Computed values

## Ru (space group No. 194), Hf randomly substituted for Ru, defect-to-lattice-site ratio 12.0:100
r2SCAN on PBEsol geometries results
rough share of the projected density of states at the Fermi level (on Ru): 94 %
rough share of the projected density of states at the Fermi level (on Hf): 6 %

## VSi2 (space group No. 180), random vacancies on the Si sublattice, defect concentration 9% on the Si sublattice, 5.8 per 100 sites overall, FM starting configuration
DFT-PBEsol results
rough share of the projected density of states at the Fermi level (on V): 92 %
rough share of the projected density of states at the Fermi level (on Si): 8 %

## Ir (space group No. 225), Zn randomly substituted for Ir, defect-to-lattice-site ratio 12.0:100
r2SCAN on PBEsol geometries results
rough share of the projected density of states at the Fermi level (on Ir): 98 %
rough share of the projected density of states at the Fermi level (on Zn): 2 %

## ZrSi2 (space group No. 63), Si randomly substituted for Zr, 5.9 defects per 100 lattice sites, i.e. 18% of the Zr sublattice
r2SCAN on PBEsol geometries results
remark: many defects may have changed form on relaxing; not fully relaxed
rough share of the projected density of states at the Fermi level (on Zr): 56 %
rough share of the projected density of states at the Fermi level (on Si): 44 %

## CoSi2 (space group No. 225), Pd randomly substituted for Co, 2.9 defects per 100 lattice sites, i.e. 9% of the Co sublattice
r2SCAN on PBEsol geometries results
rough share of the projected density of states at the Fermi level (on Co): 73 %
rough share of the projected density of states at the Fermi level (on Si): 23 %
rough share of the projected density of states at the Fermi level (on Pd): 4 %

## NiSi (space group Pnma), randomly placed Pd atoms on Ni sites, 3.1 per 100 lattice sites, or 6% of the Ni sites
r2SCAN on PBEsol geometries results
rough share of the projected density of states at the Fermi level (on Ni): 77 %
rough share of the projected density of states at the Fermi level (on Si): 19 %
rough share of the projected density of states at the Fermi level (on Pd): 3 %

## CuAl (space group No. 12), F randomly substituted for Cu, 6.0 defects per 100 lattice sites, i.e. 12% of the Cu sublattice
r2SCAN on PBEsol geometries results
remark: many defects may have changed form on relaxing
rough share of the projected density of states at the Fermi level (on Al): 28 %
rough share of the projected density of states at the Fermi level (on Cu): 70 %
rough share of the projected density of states at the Fermi level (on F): 2 %

## Ni2Al3 (space group P-3m1), randomly placed N atoms on Ni sites, 6.0 per 100 lattice sites, or 15% of the Ni sites
r2SCAN on PBEsol geometries results
remark: many defects may have changed form on relaxing
rough share of the projected density of states at the Fermi level (on Al): 18 %
rough share of the projected density of states at the Fermi level (on Ni): 77 %
rough share of the projected density of states at the Fermi level (on N): 4 %

## Mo (space group No. 229), Ti randomly substituted for Mo, defect-to-lattice-site ratio 12.0:100
r2SCAN on PBEsol geometries results
rough share of the projected density of states at the Fermi level (on Mo): 87 %
rough share of the projected density of states at the Fermi level (on Ti): 13 %

## NiSi2 (space group No. 225), F randomly substituted for Si, 2.9 defects per 100 lattice sites, i.e. 4% of the Si sublattice
r2SCAN on PBEsol geometries results
remark: many defects may have changed form on relaxing; not fully relaxed
rough share of the projected density of states at the Fermi level (on Ni): 67 %
rough share of the projected density of states at the Fermi level (on Si): 32 %
rough share of the projected density of states at the Fermi level (on F): 1 %

## amorphous solid Ru50W50, prepared by the melt-quenching technique
r2SCAN on PBEsol geometries results
remark: a learned potential made the glass
rough share of the projected density of states at the Fermi level (on Ru): 56 %
rough share of the projected density of states at the Fermi level (on W): 44 %

## amorphous solid Ru48Ta12N40, prepared by the melt-quenching technique
r2SCAN on PBEsol geometries results
remark: some light atoms bonded to each other; a learned potential made the glass
rough share of the projected density of states at the Fermi level (on Ru): 85 %
rough share of the projected density of states at the Fermi level (on Ta): 8 %
rough share of the projected density of states at the Fermi level (on N): 8 %

## Al3Sc (space group No. 221), Zn randomly substituted for Al, 12.0 defects per 100 lattice sites, i.e. 16% of the Al sublattice
r2SCAN on PBEsol geometries results
rough share of the projected density of states at the Fermi level (on Sc): 69 %
rough share of the projected density of states at the Fermi level (on Al): 22 %
rough share of the projected density of states at the Fermi level (on Zn): 9 %

## amorphous solid Ru48Si12N40, prepared by the melt-quenching technique
r2SCAN on PBEsol geometries results
remark: some light atoms bonded to each other; not fully relaxed; a learned potential made the glass
rough share of the projected density of states at the Fermi level (on Ru): 91 %
rough share of the projected density of states at the Fermi level (on Si): 1 %
rough share of the projected density of states at the Fermi level (on N): 8 %

## TiN (space group No. 225), Ru randomly substituted for Ti, 2.9 defects per 100 lattice sites, i.e. 6% of the Ti sublattice
r2SCAN on PBEsol geometries results
rough share of the projected density of states at the Fermi level (on Ti): 84 %
rough share of the projected density of states at the Fermi level (on N): 11 %
rough share of the projected density of states at the Fermi level (on Ru): 5 %

## Cu (space group No. 225), In randomly substituted for Cu, defect-to-lattice-site ratio 5.8:100
r2SCAN on PBEsol geometries results
rough share of the projected density of states at the Fermi level (on Cu): 93 %
rough share of the projected density of states at the Fermi level (on In): 7 %